Q: What does HSE06 give for PtS₆Br₂ [P1̄]?
A: The theoretical direct gap E_g^dir is 2.40 eV, the theoretical band gap in the presence of spin-orbit coupling is 2.38 eV and the theoretical min. direct gap (incl. SOC) is 2.38 eV.

Task: estimate the r²SCAN+rVV10 result for Sn₃O₂F₂ [Pnma].
Answer: conduction-band effective mass 1.10 m₀

Q: What does r²SCAN give for ZrBe₂ [P6/mmm]?
A: The bulk resistivity times mean free path along the axis where the product is largest is 12.4 ×10⁻¹⁶ Ω m².

Task: estimate the r²SCAN+rVV10 result for Rb2AgCuCl6 [I4/mmm].
Answer: distance between the nearest copper and chlorine atoms 2.28 Å, distance between the nearest silver and chlorine atoms 2.43 Å and distance between the nearest rubidium and chlorine atoms 3.47 Å

Task: estimate the r²SCAN+rVV10 result for W2MoSe4S2 [P3m1].
Answer: principal EFG component V_zz at the Mo site -6.31 ×10²¹ V/m², asymmetry parameter of the electric field gradient at Mo 0.00, magnitude of e²qQ/h at the Mo site 3.36 MHz and max. NQR freq. (Mo) 1.01 MHz

Task: estimate the HSE06 result for Sc7SiS5 [Cmcm].
Answer: theoretical band gap 0.00 eV

Q: What does r²SCAN give for Ca₂Mg₂Pd₁₅ [R3̄m]?
A: The absorption cross section per unit volume of a small sphere in water from 400 to 700 nm is 20 μm²/μm³ and the absorption cross section per unit volume of a small sphere in water from 700 to 1350 nm is 4.9 μm²/μm³.

Task: estimate the r²SCAN+rVV10 result for Ca₂ZnBiSb [Pmmn].
Answer: elastic stiffness C44 22.6 GPa, elastic stiffness C55 25.7 GPa and elastic stiffness C66 26.3 GPa

Task: estimate the r²SCAN+rVV10 result for Na₄GeSe₄·14H₂O [C2].
Answer: ⟨V_Bader⟩(Na) 8.3 Å3, ⟨V_Bader⟩(Ge) 15.3 Å3, ⟨V_Bader⟩(O) 19.1 Å3, ⟨V_Bader⟩(H) 2.4 Å3 and ⟨V_Bader⟩(Se) 36.8 Å3

Task: estimate the HSE06 result for Cu₃ScTe₃ [R3̄].
Answer: theoretical direct gap E_g^dir 1.33 eV, theoretical band gap in the presence of spin-orbit coupling 0.82 eV and theoretical min. direct gap (incl. SOC) 1.06 eV

Task: estimate the r²SCAN result for LaZrSbO6 [P312].
Answer: formation energy -2.92 eV/atom

Q: What does r²SCAN+rVV10 give for Tl₂HgSnI₄ [C2/m]?
A: The conduction-band effective mass is 0.32 m₀.

Q: What does r²SCAN give for 99Ru Mössbauer spectroscopy of Ta₃Ru₄Ge [Pmmm]?
A: The mean isomer shift δ with respect to metallic ruthenium is -0.17 mm/s.

Q: What does r²SCAN give for Na₃VOS₃ [Pnma]?
A: The theoretical direct gap E_g^dir is 2.23 eV.

Q: What does r²SCAN give for Li₂Ti₂RhIrGa₂ [P4̄m2]?
A: The N(E_F) is 0.66 per eV per atom.

Q: What does r²SCAN+rVV10 give for ordered CdSe₀.₂₅S₀.₇₅ [Pmn2₁]?
A: The conduction-band effective mass is 0.15 m₀.